crystal; symmetry; case; theory; remark; net magnetic moment [μB per atom]
(111) EuPd3 surface; No. 221; 9.5 Å film; HSEsol; -; 1.66
ZnCuMo2O8; P-1; -; r²SCAN; -; 0.08
ZnMoF6; No. 12; -; r²SCAN; -; 0.25
ScVO3; No. 148; -; r²SCAN; -; 0.40
Eu; P63/mmc; (10-11) surface, 11.6 Å film; r²SCAN; -; 8.07
Co2PdNi2; R-3m; (10-11) surface, 6.6 Å film; r2SCAN+rVV10; -; 1.14
(110) Mn4Co3Ni surface; No. 123; 8.0 Å film; GGA-PBEsol; -; 1.99
Pd4Co3CuO8; No. 166; -; SOGGA11; -; 0.10
(100) ZrVSe4 surface; No. 4; 11.1 Å film; GGA-PBEsol; -; 0.16
(11-20) Rh2Co3Ni surface; No. 156; 5.1 Å film; HSE; -; 1.56
(101) K2MnCl4Br2 surface; No. 139; 5.7 Å film; vdW-DF-C09; -; 0.33
(11-20) Rh3NiGa2 surface; No. 164; 4.2 Å film; GGA-PBEsol; -; 0.05
(010) BaMo2F8 surface; No. 71; 8.3 Å film; WC; not the ground state; 0.55
(100) MnPt7Ge2 surface; No. 139; 5.9 Å film; r²SCAN; -; 0.43
KCrTe2; No. 166; -; r²SCAN; -; 0.75
(100) CaCoSb2 surface; No. 129; 8.5 Å film; GGA-PBEsol; -; 0.00
NdRuAsO; P4/nmm; -; GGA-PBEsol; -; 0.76
Mn2Co4AlSn; No. 12; -; SOGGA; -; 1.13
(100) Co4PtNi8 surface; No. 12; 11.7 Å film; GGA-PBEsol; -; 0.99
IrCo2Ni; P-6m2; (11-20) surface, 3.9 Å film; HSE03; -; 1.60
zircon-type NdCrO4; -; -; GGA-PBEsol; -; 0.67
CrFe4Rh; No. 216; -; r²SCAN; -; 2.55
(010) LaMoO4 surface; No. 15; 11.4 Å film; r²SCAN; -; 0.17
RhMnSe4; No. 10; ultrathin sheet, 2 layers; DFT-LDA; -; 0.47
(110) TiVO4 surface; No. 109; 11.4 Å film; DFT-LDA; -; 0.17
(110) Sc5Co4Sn surface; No. 123; 8.7 Å film; GGA-PBEsol; doubtful; 0.03
ZrTiSn; No. 139; -; DFT-LDA; -; 0.00
(110) rocksalt AmP surface; -; 6.0 Å film; PBEsol+SOC; -; 2.85
K2OsBr6; C2/m; (110) surface, 11.7 Å film; optPBE-vdW; -; 0.22
D019 MoCo3; No. 194; -; GGA-PBEsol; -; 0.19
EuPtGe3; I4mm; (100) surface, 4.4 Å film; GGA-PBEsol; -; 1.35
CeAu4Zn2; No. 139; -; GGA-PBEsol; -; 0.08